RuNiAl2 (I4/mmm, tetragonal) by PW91 → density of states within about 0.4 eV of the Fermi level 0.376 states/eV per atom, energy relative to the Cmmm order 22.48 meV/atom
TaMoS4 (P-3m1, trigonal) by PBE+D3(BJ) → density of states within about 0.4 eV of the Fermi level 0.316 states/eV per atom
HfTaSi2 (Pmm2), at 2.5 GPa by r2SCAN → density of states within about 0.4 eV of the Fermi level 0.415 states/eV per atom
As2Pb2O7 (Fd-3m, cubic) by r2SCAN+rVV10 (remark: doubtful) → density of states within about 0.4 eV of the Fermi level 0.301 states/eV per atom
ordered Ta0.5Nb0.5O2 (P-42_1m, tetragonal), [001], [100] shear strain component = +0.75% by PBEsol → density of states within about 0.4 eV of the Fermi level 0.457 states/eV per atom
antiperovskite tetrairon nitride, AFM, alternating (111) planes by PBEsol → density of states within about 0.4 eV of the Fermi level 1.371 states/eV per atom, largest spin moment on one atom 2.842 μB [observed: Fe4N (fcc, Pm-3m): ordered moment 2.98 μB (for Fe, 300 K, one of two Fe sublattices)]
HfMoN2 (P-6, hexagonal), [0001] axis strained uniaxially by +1% by PBE → density of states within about 0.4 eV of the Fermi level 0.200 states/eV per atom, energy relative to the unstrained cell 1.794 meV/atom, uniaxial stress, positive in tension 4.871 GPa
WSb2 (C2/m, monoclinic), constrained to the NbSb2 lattice by PBEsol → density of states within about 0.4 eV of the Fermi level 0.506 states/eV per atom
V2WMoTe8 (P3m1, trigonal), under biaxial strain of -1% in the (0001) plane by rev-vdW-DF2 → density of states within about 0.4 eV of the Fermi level 0.377 states/eV per atom, spin polarisation near the Fermi level -17.90 %, largest spin moment on one atom 0.835 μB, energy relative to the unstrained cell 2.179 meV/atom, mean in-plane stress, positive in tension -1.342 GPa
CaPb2 (P6_3/mmc, hexagonal), constrained to the CaIn2 lattice by r2SCAN → density of states within about 0.4 eV of the Fermi level 0.422 states/eV per atom
HfZrTa2Se8 (P2/m, monoclinic), under biaxial strain of +3% in the (001) plane by rev-vdW-DF2 → density of states within about 0.4 eV of the Fermi level 0.462 states/eV per atom, energy relative to the unstrained cell 18.00 meV/atom, mean in-plane stress, positive in tension 3.950 GPa
Na9Sn4 (Cmcm, orthorhombic), under biaxial strain of +3% in the (001) plane by LDA → density of states within about 0.4 eV of the Fermi level 0.288 states/eV per atom
MnFe2Pt4Ni5 (Pmm2, orthorhombic) by r2SCAN → density of states within about 0.4 eV of the Fermi level 0.521 states/eV per atom, spin polarisation near the Fermi level -39.69 %, largest spin moment on one atom 3.655 μB
NbW2MoS8 (Pmm2, orthorhombic), under biaxial strain of +3% in the (010) plane by r2SCAN → density of states within about 0.4 eV of the Fermi level 0.210 states/eV per atom
NbWMo2Se8 (P-6m2, hexagonal), [1-100] axis strained uniaxially by +0.75% by rev-vdW-DF2 → density of states within about 0.4 eV of the Fermi level 0.247 states/eV per atom
stannite-type CFTSe, under biaxial strain of +1.5% in the (001) plane by LDA → density of states within about 0.4 eV of the Fermi level 0.487 states/eV per atom, largest spin moment on one atom 2.889 μB
BaMo6S8 (R-3, rhombohedral), under biaxial strain of +0.8% in the (0001) plane by PBEsol (remark: doubtful) → density of states within about 0.4 eV of the Fermi level 0.485 states/eV per atom
SrRuO3 (SRO) (C2/m, monoclinic), under biaxial strain of -2% in the (100) plane by PBE → density of states within about 0.4 eV of the Fermi level 0.611 states/eV per atom, energy relative to the unstrained cell 2.030 meV/atom, mean in-plane stress, positive in tension -1.573 GPa
HfMo2N3 (P-3m1, trigonal) by BLYP → density of states within about 0.4 eV of the Fermi level 0.365 states/eV per atom
InAgO (Cmme, orthorhombic), at 15 GPa by PBEsol → density of states within about 0.4 eV of the Fermi level 0.153 states/eV per atom
WMoTe4 (P21/m) by optB88-vdW → density of states within about 0.4 eV of the Fermi level 0.328 states/eV per atom
SnTe2 (tin ditelluride) (Fd-3m, cubic) by PBE+D3(BJ) → density of states within about 0.4 eV of the Fermi level 0.648 states/eV per atom
NbW3Se6Te2 (Pm, monoclinic), [010] axis strained uniaxially by -0.8% by optB88-vdW (remark: doubtful) → density of states within about 0.4 eV of the Fermi level 0.280 states/eV per atom
ordered Sn0.25Ge0.75 (Cm, monoclinic) by PBEsol → density of states within about 0.4 eV of the Fermi level 0.106 states/eV per atom